GGA-PBEsol predicts that the band of the Ga-O stretch of OH bonded to Ga (mixed with the torsion of OH bonded to Ga; 10 modes per cell) on GaN(0001), with OH on three in four of the top Ga atoms and H2O on the rest (1.0 nm² cell) (remark: the slab has an unscreened polarization field; another conformer than in r2SCAN+rVV10) has an average bond length for the stretching mode of 1.857 Å. HSE predicts that N on O's site next to a vacancy of Al in θ-Al2O3 [C2/m] (charge -3, spin 1/2, on the Al site with 4 O at a mean 1.77 Å and the O site with 3 Al at a mean 1.83 Å, about Cs symmetry, nucleus: Al with 6 O at 1.84 to 1.97 Å, part of the defect, 3.87 Å from the atom with the most spin) (remark: the isotropic part lacks core polarization) has a principal ²⁷Al hyperfine coupling of smallest magnitude of -0.46 MHz, a ²⁷Al principal hyperfine constant A_ii (middle in magnitude) of -0.47 MHz and a principal ²⁷Al hyperfine coupling of largest magnitude of 0.70 MHz. HSE06-D3(BJ)//r2SCAN+rVV10 predicts that the reaction Si-N-H* + Ti(NMe2)4 → Si-N-Ti(NMe2)3* + HNMe2 (next cycle's ligand exchange; following N-H* + SiCl4 → N-SiCl3* + HCl and then N-SiCl3* + NH3 → N-SiCl2(NH2)* + HCl and then N-SiCl2(NH2)* + NH3 → N-SiCl(NH2)2* + HCl and then N-SiCl(NH2)2* + NH3 → N-Si(NH2)3* + HCl; the grafted Si is bonded to one NH of the surface) on β-Si₃N₄(0001) functionalized with 6.0 NH₂ and 6.0 NH per square nanometer (periodic cell with a 1.50 nm² cross section) (remark: not checked against measurements) has a reactant E_ad (negative for exothermic adsorption) of -0.78 eV, a net energy change from isolated reactants to isolated products of -0.63 eV and an energy of the adsorbed products relative to the separated reactants, prior to desorption of -0.36 eV. harmonic transition-state theory on RPBE//rev-vdW-DF2 predicts that the reaction SiH3N(CH3)2* → N(CH3)2* + SiH3* on Ni/Si-terminated NiSi(111) precovered with 1.9 (EtCp) per nm² (simulation cell of 1.54 nm² in the surface plane) (remark: may be too fast, as any rise to the separated fragments isn't counted; the reactant is unbound in this method, so this means little) has a log10(k_1/s⁻¹), forward step, T = 200 °C of 10.3, a log10(k_1/s⁻¹), forward step, T = 300 °C of 10.7 and a log10(k_1/s⁻¹), forward step, T = 400 °C of 10.9. PBEsol ΔSCF on r2SCAN+rVV10 geometries predicts that a surface Ga atom (bonded to 3 O, and to C of the adsorbate; 0.2 Å below the adsorbate-free surface's top heavy atom) beside reacted hexafluorobutadiene (split into F (on Ga) and C4F5 (on Ga and O)) on pristine β-Ga₂O₃(010) (adsorbate coverage of 0.73 per nm²) (remark: its lab check passed, but had no case like this; the surface is metastable, as it has a lower form; other products may be lower) has a Ga 2p3/2 relative binding energy (substrate line set to zero) of -0.28 eV. HSE predicts that an O vacancy with added H near the interface of SiO₂ on the polar faces of 4H-SiC (a-SiO₂, 3.1 Å from interface 1 with the Si-terminated (0001) face of 4H-SiC) (remark: one site in one model; one charge is only metastable; the passivant doesn't stay bonded at the defect; this method missed its lab check) has a defect level (+3/+1) above E_V of 4H-SiC of -0.19 eV and a defect level (+2/+1) above E_V of 4H-SiC of -1.02 eV. PBE0-D3(BJ)/SMD//B3LYP-D4 gives the hydrolysis of the Si-Si bond in SiF₃-Si(OH)₃ (a cluster model of silicon) in aqueous solution (neat H₂O, associative path, 3 added explicit H₂O) (remark: this method missed its lab check; the change with temperature is unreliable) a log₁₀(k_TST/s⁻¹) per bond (pure H₂O, 80 °C) of -1.9 and a log₁₀(k_TST/s⁻¹) per bond (pure H₂O, 160 °C) of -0.9. PBEsol on rescaled r2SCAN geometries gives a free-standing (111) nanofilm (thickness 3.1 nm) of TiSi₂ [Fddd, no. 70] (50-atomic-layer slab, Si termination on both sides, each truncated 0.28 Å above the underlying Si layer, current in the [1-10] direction at 300 K, axes chosen so that a < b < c) (remark: not checked against measurements; partly reconstructed from the ideal cut) a G_ball/W of 18.1 G₀/nm, a Sharvin conductance per unit area of 0.455 ×10¹⁵ S/m², a ratio of ballistic conductance per cross-sectional area to that of the bulk of 0.728 and a σ/σ_bulk (same constant τ) of 0.436. r²SCAN predicts that ScAl₃ [Pm-3m, no. 221] (L1_2, 8 GPa constant pressure, tensile load along [100], other stress components relaxed, stress and strain referenced to the state under pressure) (remark: past the first instability in r2SCAN) has a d(Al–Al) (most elongated Al–Al bond, tensile strain ε = 32.5%) of 3.255 Å, a d(Al–Al) (most elongated Al–Al bond, tensile strain ε = 35%) of 3.291 Å, a d(Al–Al) (most elongated Al–Al bond, tensile strain ε = 37.5%) of 3.329 Å, a d(Al–Al) (most elongated Al–Al bond, tensile strain ε = 40%) of 3.369 Å, a d(Al–Al) (most elongated Al–Al bond, tensile strain ε = 42.5%) of 3.408 Å and a d(Al–Al) (most elongated Al–Al bond, tensile strain ε = 45%) of 3.448 Å. r2SCAN+rVV10//rev-vdW-DF2 predicts that the reaction Al(N(CH3)2)3* → Al(N(CH3)2)2* + N(CH3)2* on Al-terminated NiAl(100) (remark: the same calculation in rev-vdW-DF2 missed its lab check) has an E_a from the adsorbed reactant of 0.74 eV and a saddle-point energy with respect to the gaseous reactant of -2.89 eV. r2SCAN on r2SCAN+rVV10 geometries predicts that a surface Ti atom (bonded to 5 N, and to S of the adsorbate; 0.1 Å below the adsorbate-free surface's top heavy atom) beside intact adsorbed SO2 on clean TiN(100) slab (adsorbate coverage of 0.86 per nm²) has a Ti Bader charge (ground state) of 1.83 e and a Bader charge on Ti in the core-hole state, including the charge of the hole of 1.45 e. PBEsol on HSE06 geometries gives a pair made of nitrogen on the oxygen site and strontium on the hafnium site in ordered Hf₀.₅Zr₀.₅O₂ [Pc, no. 7] (polar orthorhombic phase, Hf and Zr in alternate (001) planes, charge 0, spin 1/2, on the O site with 2 Hf and 1 Zr at a mean 2.11 Å, about C1 symmetry, nucleus: Hf with 7 O at 2.03 to 2.37 Å, 3.0 Å from the atom with the most spin) a Voronoi spin population of the atom of 0.011 electrons. r2SCAN+rVV10 predicts that an F atom (bonded to C, and to Hf of the surface) of intact adsorbed CF2 on OH-terminated amorphous HfO₂ (6.7 OH nm⁻²) (adsorbate coverage of 0.84 per nm²) (remark: one small patch, and a learned potential made the glass; partly dissociated, with a bond stretched by over 18%; at best metastable, as a reacted form is lower; a bond of the surface opens) has a length of the F–C bond of 1.54 Å, a fluorine–hafnium bond distance to the surface of 2.29 Å and a height z (z = 0 at the top heavy atom of the adsorbate-free surface) of -1.4 Å. LAK on r2SCAN geometries predicts that an O atom (bonded to 1 In, 1 Ga and 1 Zn; 2.83 Å from the defect) at an O vacancy holding one H (charge -1; as H on metal; the missing O was bonded to 1 In, 1 Ga and 1 Zn; nearest metals Zn at 1.5 Å, Ga at 1.8 Å, In at 2.0 Å, Ga at 2.7 Å and Zn at 3.5 Å) in amorphous In-Ga-Zn oxide (In:Ga:Zn = 2:1:1) (remark: such values missed their lab check; a learned potential made the glass; the structure isn't a minimum in HSE06; it may ionize in a larger cell; metals trap two of the electrons, and in HSE06 such forms are almost never as stable as charge +1) has an electric quadrupole coupling constant C_Q of the O-17 nucleus of 4.01 MHz. r²SCAN predicts that diffusion of the pair of substitutional P and a vacancy on Si sites along the Σ11 (113)[1-10] symmetric tilt grain boundary in fluorite NiSi2 (remark: not checked against measurements) has an energy barrier to migration along [1-10] of 1.56 eV, an energy barrier to migration along [33-2] of 2.38 eV, a migration barrier along the easiest direction, referenced to bulk of 0.09 eV and a migration barrier in the easiest direction minus the bulk's, plus the segregation energy of -0.77 eV. r²SCAN gives a pair made of nitrogen on the arsenic site and tin on the gallium site in GaAs (charge -1, atom: N with 3 Ga at 1.93 to 1.94 Å, part of the defect) a net Bader charge on N in the ground state of -1.37 e. HSE06 ΔSCF on r2SCAN+rVV10 geometries gives a C atom (in C4H12N2Sb; bonded to 3 H and N; one of 4 alike) of the adsorbed product of the step O-H* + Sb(NMe2)3 → O-Sb(NMe2)2* + HNMe2 on α-cristobalite SiO2(101) with 4.9 single silanols per nm² (coverage 0.61 per nm²) (remark: its lab check passed, but had no case like this; the product may have lower forms; less sure, as electrons probably drifted into a level that the hole pulls down) a BE(C 1s) relative to E_vac of the surface prior to adsorption (single-line experimental calibration) of 291.06 eV. rev-vdW-DF2 predicts that the dissociative step H₂* → 2 H* on the Rh(111) slab precovered to 2.5 Me-amd nm⁻² (1.57 nm² cell, Me-amd: N,N'-dimethylacetamidinate) has a d(H–H) at the saddle point for the bond being cleaved of 1.12 Å, a TS imaginary mode frequency with a frozen slab (absolute value) of 633 cm-1 and a net Bader charge of the adsorbate at the transition state of -0.03 e. HSE gives Si on Hf's site near the interface of monoclinic HfO2(001) on amorphous SiO2 (0.4 Å into the monoclinic HfO₂ layer from interface 2, 7-fold coordinated by O) (remark: one site in one model; involves a charge at which the stack's own anions bond to each other; this method missed its lab check) an ε(+2/0) − E_VBM (monoclinic HfO₂) of 1.29 eV, a depth of the (+2/0) transition level below the m-HfO₂ conduction-band edge of 4.40 eV, a (+2/0) charge transition level above the a-SiO₂ VBM of 1.90 eV and an E_C − E_t (+2/0, a-SiO₂) of 5.57 eV. LAK on r2SCAN geometries predicts that cubic SrTiO3 (Pm-3m) with Sn on 12.5% of the Ti sites (2.1×10²¹ cm⁻³) (periodic array of neutral dopants, at the undoped r2SCAN lattice, no spin-orbit coupling) (remark: not checked against measurements) has a calculated undoped band-gap energy E_g0 of 2.488 eV. rev-vdW-DF2 gives cyclo[C(CH2)CHCHCHCH] adsorbed on Hf/N-terminated HfN(100) (remark: this method missed its lab check) a surface binding energy of the adsorbate, E_b (negative if bound) of -3.27 eV and a formation energy relative to CH₄(g) and H₂(g) of 4.57 eV. optB88-vdW//rev-vdW-DF2 predicts that the reaction SiH3CH3* → CH3* + SiH3* on Si-terminated PtSi(011) (axes b < a < c) precovered with 15.8 Si per nm² (simulation cell of 1.58 nm² in the surface plane) (remark: the same calculation in rev-vdW-DF2 missed its lab check on clean surfaces' barriers; the surface itself rearranges; the layer rearranges into a lower form than its reference; the search may have missed a lower arrangement of the layer) has an activation barrier for the back reaction starting from separately adsorbed products of 3.35 eV. binary-encounter-Bethe (BEB) theory on Hartree-Fock orbitals with an ωB97M-V threshold gives gaseous SiCl3(OiPr) (name: trichloro(isopropoxy)silane) (remark: not checked against measurements) a k_iz (Maxwellian, T_e = 2 eV) of 2e-16 m³/s, a k_iz (Maxwellian, T_e = 3 eV) of 2.3e-15 m³/s and a k_iz (Maxwellian, T_e = 5 eV) of 1.9e-14 m³/s. ωB97X-D3(BJ) predicts that the transition state of the gas-phase ligand exchange MoO2(acac)2 + Al(CH3)3 → MoO2(acac)(CH3) + Al(acac)(CH3)2 (singlet path; acac: acetylacetonate) has a length of the breaking Mo–O bond of 1.96 Å, a Mayer bond order of the breaking Mo–O bond of 0.60, a length of the breaking Al–C bond of 2.04 Å, a Mayer bond order of the breaking Al–C bond of 0.78, a r(Mo–C) for the bond being formed of 2.69 Å and a Mo–C Mayer bond order (forming bond) of 0.35. RPBE ΔSCF on r2SCAN+rVV10 geometries predicts that an In atom (in C2H6In; bonded to 2 C, and to 2 O of the surface) of the adsorbed product of the step InMe3 → InMe2* + Me* on p(2×1)-O/Mo(110) (0.5 ML, threefold hollow) (adsorbate coverage of 0.89 per nm²) (remark: its lab check passed, but had no case like this; its calibration, in a metal, may not carry over; the product may have lower forms) has an E_B(In 3d5/2) (E_F = 0, calibrated to one experimental line) of 445.14 eV. r²SCAN gives an O atom (bonded to 2 Ga and 2 Zn; 2.79 Å from the defect) at interstitial H (charge -1; as H on metal; nearest metals Ga at 1.6 Å, Ga at 2.5 Å, Zn at 2.7 Å, Ga at 2.8 Å and Zn at 3.0 Å) in amorphous Ga-Zn-O with Ga:Zn = 1:1 (remark: such values missed their lab check; a learned potential made the glass; usually not the lowest form at this charge; includes a lasting rearrangement of the glass; the sign means little, as η is near 1) an electric quadrupole coupling constant C_Q of the O-17 nucleus of -3.16 MHz and an EFG tensor asymmetry of 0.92. r²SCAN gives an O atom (bonded to 2 In and 2 Zn; 3.94 Å from the defect) at interstitial H (charge +1; as a hydroxyl; nearest metals In at 2.5 Å, In at 2.6 Å, Zn at 2.7 Å, In at 2.8 Å and Zn at 2.9 Å) in amorphous In-Zn-O with In:Zn = 2:1 (remark: not checked against measurements; a learned potential made the glass; without the cell's charged background, about 0.2 eV higher per unit of positive charge; with the core hole its sign may differ) an initial-state O 1s core-level shift (CLS) from the mean O binding energy in the defect-free film of 0.35 eV and an initial-state O 1s core-level shift (CLS) from the same atom's binding energy in the pristine structure of 0.05 eV. HISS predicts that substitutional Si on the Ga site near the interface of Si₃N₄ on the polar faces of Al₀.₂₅Ga₀.₇₅N (site 5.8 Å inside Al₀.₂₅Ga₀.₇₅N from interface 1, where the metal face (0001) of Al₀.₂₅Ga₀.₇₅N meets Si₃N₄, with 4 N nearest neighbours) (remark: one site in one model; shallow levels aren't counted) has a lowest-energy charge state over the entire Al₀.₂₅Ga₀.₇₅N bandgap of 1 e. DD-PBE0 on HSE06 geometries gives N on O's site next to N on O's site in monoclinic ZrO2 [P21/c] (charge +3, spin 1/2, on the O site with 3 Zr at a mean 2.09 Å and the O site with 3 Zr at a mean 2.09 Å, about C1 symmetry, nucleus: O with 4 Zr at 2.15 to 2.27 Å, 2.99 Å from the atom with the most spin) an isotropic hyperfine interaction with the oxygen-17 nucleus of -2.75 MHz, a ¹⁷O dipolar hyperfine coupling T (A∥ = a_iso + 2T) of -2.26 MHz and a Voronoi spin population of the atom of 0.014 electrons. PBEsol on HSE06 geometries predicts that a pair made of boron on the silicon site and a carbon-on-silicon antisite in 3C-SiC [F-43m, no. 216] (3C polytype, charge 0, spin 1/2, about Cs symmetry, nucleus: Si with 4 C at 1.88 to 1.92 Å, 4.32 Å from the atom with the most spin) (remark: the isotropic part lacks core polarization) has a ²⁹Si Fermi contact term of -10.7 MHz and an anisotropic part b of the silicon-29 hyperfine interaction (where A∥ = a + 2b) of -1.93 MHz. rev-vdW-DF2 gives SiCl4 adsorbed on Si-terminated CoSi2(111) precovered with 1.8 PF3 per nm² (1.12 nm² cell) a q_ads (Bader) of -0.03 e, an adsorption-induced work function shift Δφ of -0.12 eV and a harmonic ν_max of the adsorbate of 595 cm-1. rev-vdW-DF2 predicts that the OC(O)CC(O)O adsorbate on Ir(100) has a q_ads (Bader) of -1.28 e, a Δφ on adsorption at 1.19 nm² per adsorbate of 0.76 eV and a harmonic ν_max of the adsorbate of 1778 cm-1.